Task: estimate the r²SCAN result for O interstitial near the Al2O3–Si(001) interface (lower Si(001)/Al2O3 interface 2, 1.9 Å into the Si, charge 0 bonded to 2 Si, charge -2 bonded to 2 Si) (remark: one site in one model; one charge is only metastable; includes a wider rearrangement of the stack; its rebonding leaves an atom further out short of a bond; not converged with the cell's size; its depth differs with its charge; the same calculation in HSE06 missed its lab check).
Answer: Fermi energy relative to the Si VBM at which charge states 0 and -2 are equally stable 0.79 eV and Fermi energy relative to the Si VBM at which charge states -1 and -2 are equally stable 0.82 eV